Formula; Symmetry; Method; Result
8-manganese tetraphosphide; C2/c, no. 15; r2SCAN; "number of 3d electrons per manganese atom in filled states 6.2; barycentre of the filled part of the Mn 3d band referenced to the valence band edge Ev -1.79 eV; number of 3p electrons per phosphorus atom in filled states 3.4; barycentre of the filled part of the P 3p band referenced to the valence band edge Ev -4.93 eV"
half-Heusler HfIrAs; -; r2SCAN; DOS(EF) 0.005 per eV per atom
SrNiSn4; Cmcm, no. 63; r2SCAN; ΔEf -0.3 eV per atom
Na6Po2O; P-3m1, no. 164; r2SCAN; "mean atoms-in-molecules (AIM) basin volume for Na 10.8 Å³; mean atoms-in-molecules (AIM) basin volume for Po 66.0 Å³; mean atoms-in-molecules (AIM) basin volume for O 25.3 Å³"
FeSn3; I41/acd, no. 142; r2SCAN; "slope of ln(magnetic moment) vs. ln(volume) 1.04; bulk modulus B 59.8 GPa"
Rh3Zn2In2; C2/m, no. 12; r2SCAN; "mean net atomic charge of Rh from Bader analysis -0.66 e; mean net atomic charge of Zn from Bader analysis 0.32 e; mean net atomic charge of In from Bader analysis 0.67 e"
Ag2Au3Ga; C2/c, no. 15; r2SCAN; "Ag 4d partial density of states at the Fermi level per eV per Ag atom 0.050; Au 5d partial density of states at the Fermi level per eV per Au atom 0.084; Ga 4s partial density of states at the Fermi level per eV per Ga atom 0.12; Ga 4p partial density of states at the Fermi level per eV per Ga atom 0.48"
Ca2NiCoN2; Pmmm, no. 47; r2SCAN; "effective hole mass parallel to b 1.1 mₑ; hole effective mass along c 2.7 mₑ; m*h,a 17 mₑ"